Simulation summary

formula  space group  system  theory  remark  result
intermediate of the gas-phase reaction MoO2Br2 + Si(OH)3(Si(OH)3) → MoO2(Si(OH)3)Br + SiBr(OH)3  -  singlet, whose only reacting bonds are the old Si-Si and the new Si-Br, off the path; second reactant: a molecular model of an oxygen vacancy, which is an Si-Si bond; surface modeled: silica  ωB97X-D3(BJ)  -  entropy difference ΔS vs. free reactants (298 K, 1 bar) -216.5 J/(mol K); Mo-O distance (shortest additional bond between the two reactants) 2.06 Å; Mo-O Mayer bond order (shortest additional bond between the two reactants) 0.53; Mo-O distance (longest additional bond between the two reactants) 2.54 Å; Mo-O Mayer bond order (longest additional bond between the two reactants) 0.21; total Hirshfeld charge of the reactant 1 fragment -0.15 e
a 3-atom Ni cluster on β-Si3N4(10-10) with 4.5 NH2 and 4.5 NH per nm²  -  lowest form found, unreacted with the surface  r2SCAN+rVV10  this method missed its lab check; may include a change of the surface itself; an atom lies within the surface; the flat form isn't level  binding energy per atom relative to isolated adatoms (positive = bound) 1.07 eV; formation energy per atom with respect to bulk metal 2.16 eV; E_b/n relative to isolated gas-phase atoms (positive = bound) 2.69 eV
fragmentation of the cyclic adsorbate C(CH₂CH₃)(SiH₃)CHCHCHCH into ethyl-Cp and SiH₃ adspecies on the cobalt/silicon-terminated (110) facet of CoSi₂  -  -  RPBE//rev-vdW-DF2  not checked against measurements  ΔE of reaction with adsorbates at infinite separation -0.59 eV
InGaZnO₄  P2/m  N substituting for O paired with N substituting for O, Ga and Zn ordered in rows, charge +1, spin 1/2, on the O site with 2 Ga and 2 Zn at a mean 1.99 Å and the O site with 2 Ga and 2 Zn at a mean 1.99 Å, about C2h symmetry, nucleus: In with 6 O at 2.17 to 2.22 Å, 5.34 Å from the atom with the most spin, mean of 4 alike  PBEsol on HSE06 geometries  -  indium-115 quadrupole coupling constant eQV_zz/h 131 MHz; Voronoi spin population of the atom 0.000 electrons
HCl-modified H:Si(100)-(2×1) (2.5 added HCl/nm², originally one H per dimer atom)  -  recoil ejection of SiHCl from the surface, kick along the outward normal to the group SiHCl as a whole, which has 2 Si-Si bonds to the surface and whose Si lies 3.12 Å below the highest atom, 1.18 nm² cell at 0 K, one trajectory after a recoil of 7.115 eV  r2SCAN molecular dynamics  -  maximum attractive force on the departing SiHCl 3.63 eV/Å; SiHCl displacement along the outward normal at peak force 1.21 angstrom; θ of ejected SiHCl (from the normal, on clearing the surface) 17 °; lateral kinetic energy of SiHCl as it clears the surface 0.03 eV; rotational and vibrational kinetic energy of SiHCl on leaving the surface 0.43 eV; slab KE as the SiHCl fragment clears the surface 0.82 eV
Pd substituted at the Ta position in non-crystalline Ni₅₀Ta₅₀  -  mean over sites  RPBE on r2SCAN geometries  not checked against measurements; a learned potential made the glass; only 2 sites gave a value  E_sub with μ_Pd and μ_Ta set to the bulk elements -0.48 eV
vitreous La₂Si₂O₇  -  reaction La-O + CH3OH → La-OCH3 + H-O of one molecule with one La-O bond, at one 2.64 Å bond picked as typical, with the attacked La bonded to 8 O, and the leaving O to 1 Si and 3 La at angles of 94°, 98° and 113° to the bond  r2SCAN+rVV10  a learned potential made the glass  calculated gamma-point energy gap of the simulation cell before exposure to the molecule 4.90 eV; calculated Γ-point band gap of the supercell in the pre-reaction complex 4.90 eV; calculated Γ-point band gap of the cell at the transition state 4.34 eV; calculated product-state energy gap of the cell at the Gamma point 4.45 eV
amorphous Ga-Zn-O with Ga:Zn = 1:5  -  O atom (bonded to 4 Zn; 2.90 Å from the defect) at an O vacancy holding one H (charge -1; as H on metal; the missing O was bonded to 1 Ga and 3 Zn; nearest metals Ga at 1.7 Å, Zn at 1.8 Å, Zn at 2.3 Å, Zn at 2.6 Å and Zn at 3.1 Å)  r²SCAN  such values missed their lab check; a learned potential made the glass; it may ionize in a larger cell; metals trap two of the electrons, and in HSE06 such forms are almost never as stable as charge +1  ¹⁷O quadrupole coupling C_Q (eQV_zz/h) -1.82 MHz; asymmetry η_Q of the quadrupole coupling tensor 0.62